With DFT (PBE), we obtain for a 2D slab of ScSbSeTe2 an a of 4.139 angstrom, a mean NN distance of 2.908 angstrom, a z_max − z_min of the atomic positions of 6.894 angstrom, a shortest Sb–neighbor distance in the first coordination shell of 2.966 angstrom and a maximum distance from Sb to its first-shell neighbors of 3.072 angstrom.

Calculations on MoC in P3m1, trigonal with PET-MAD-S 1.6 (machine-learned potential) yield a heat of formation of 0.2 eV/atom. Experiment gives MoC (phase not stated) a formation enthalpy of -8.368 kJ/mol, or -0.04336 eV/atom (298 K).

With MS2, we obtain for BaNiS2 in P4/nmm, tetragonal (+1% [110] uniaxial strain) a density of states N(E) averaged over approximately EF ± 0.2 eV of 0.326 states/eV per atom.

Calculations on GaAlAs2 in P3m1 (+3% biaxial strain in the (0001) plane) with GFN1-xTB (tight binding) yield an elastic strain energy of 15.49 meV per atom and a ⟨σ∥⟩ (tension positive) of 3.284 GPa.

Calculations on Na3VSb2Cl2 in Fmm2 with PET-OMat-S (machine-learned potential) yield a mean atomic volume of 27 Å³/atom.

Calculations on Ba3TaZr2O9 in P4/mmm, tetragonal with SevenNet-0 (machine-learned potential) yield a mean atomic volume of 15 Å³/atom.

Calculations on Hf2VTiN4 in Cmmm, orthorhombic with DFT (PBEsol) yield a calculated density of 10.20 g cm⁻³, a mean NN distance of 2.177 angstrom, an a of 6.171 angstrom, a b-axis lattice constant of 8.719 angstrom, a c-axis lattice parameter of 3.097 angstrom and a V-site bond length averaged over the 6 nearest neighbours of 2.192 angstrom.

Calculations on TiO2 in P3221, trigonal with DFT (PBE) yield a total energy with respect to the P6222 structure of 0.00 meV per atom.